Simulation summary

We ran HSE06 on the (110) surface of Sr3CaZn2 in P4mm (5.4 Å film) and found that its electronic density of states near the Fermi level (within about 0.2 eV) is 0.955 states/eV per atom.
When the (100) surface of orthorhombic strontium magnesium oxide (SrMg2O3) in Immm (6.7 Å film) is calculated with HISS+SOC (remark: doubtful: it includes the strain energy of another functional's geometry), the surface energy per unit area is 1.44 J/m^2.
When the (010) surface of orthorhombic palladium boride (Pd2B) in Pnnm (7.6 Å film) is calculated with HSEsol, the electron work function is 4.63 eV.
When the La_Th defect in cubic Laves phase ThMg2 (1 in 8) is calculated with r²SCAN, the substitution energy E_sub is -0.36 eV.
We ran PBEsol+D3(BJ) on the rutile tin dioxide(101) surface in P42/mnm (13.3 Å film) (remark: doubtful: it includes the strain energy of another functional's geometry) and found that its surface energy per unit area is 2.00 J/m^2.
When hexagonal intermetallic Ti3Co2Cu3 in P-62m is calculated with SevenNet-l3i5 (machine-learned potential) (remark: doubtful: it relaxed to a cell whose proportions differ from the given one's by over 8%), the formation energy per atom is -0.24 eV atom⁻¹.
When the tetragonal CoLaBN(100) surface in P4/nmm (9.2 Å film) is calculated with LDA, the electron work function is 3.33 eV.
When the (110) surface of TaNb9 in P4/mmm (6.9 Å film) is calculated with PBEsol, the surface energy per unit area is 2.37 J/m^2.
When orthorhombic Sn2HfGeO8 in Immm is calculated with PBEsol, the transverse sound velocity v_t of the polycrystalline aggregate is 3.563 km s⁻¹ and the θ_D^el is 523.6 K.
When orthorhombic intermetallic MnFeCo3Ni3 in Pmmm is calculated with r²SCAN, the electronic density of states near the Fermi level (within about 0.4 eV) is 0.689 states/eV per atom, the spin polarization near the Fermi level is -55.33 % and the maximum local spin moment is 3.525 Bohr magnetons.
When a neutral O interstitial in Ga3PSb2 in R3 (24-atom cell) is calculated with HSEsol+SOC, the computed width of the largest electronic gap close to E_F is 0.341 eV and the computed gap between the highest occupied and lowest unoccupied levels is 0.341 eV.
When the V_Sc^{0} defect (12-fold site) in trigonal scandium ruthenium phosphide (Sc6RuP2) in P31m (27-atom cell) is calculated with BEEF-vdW, the electronic density of states near the Fermi level (within about 0.4 eV) is 0.946 states/eV per atom.
We ran HSE06 on the (001) surface of orthorhombic Sc2Te3 (scandium(III) telluride) in Fddd (6.1 Å film) and found that its average nearest-neighbor distance is 2.820 Å, its film thickness t from the outermost nuclear positions is 4.198 Å and its smallest interatomic separation is 2.780 Å.
When the Al_Ga defect (12-fold site) in tetragonal intermetallic SrCoGa5 in P4/mmm (1 in 20) is calculated with PBEsol, the electronic density of states near the Fermi level (within about 0.4 eV) is 0.421 states/eV per atom.
We ran HSE06 on the Na_Al defect (site 1 of 2) in monoclinic CaAl2O4 (monocalcium aluminate) in P21/m (1 in 8) and found that its computed width of the largest electronic gap close to E_F is 4.890 eV, its computed gap between the highest occupied and lowest unoccupied levels is 0.179 eV, its total spin moment per cell is 2 Bohr magnetons and its maximum local spin moment is 0.584 Bohr magnetons.
We ran HSE06 on the (10-11) surface of Ca4Ag2Ga in R-3m (4.4 Å film) (remark: doubtful: it includes the strain energy of another functional's geometry) and found that its surface energy per unit area is 0.65 J/m^2.